Computed values

With r2SCAN+rVV10, we obtain for Ni/Pt(111) (single adatom, 1.5% biaxial compression) a d_min(adatom–Pt) at the lowest-energy adsorption site of 2.43 Å, a Δz from the clean surface's topmost atom, at the most stable binding site of 1.87 Å, a Bader charge at the lowest-energy site of 0.54 e, an adatom spin moment magnitude (Hirshfeld) at the preferred adsorption site of 1.30 μB and a hcp-hollow energy minus fcc-hollow energy of 0.026 eV.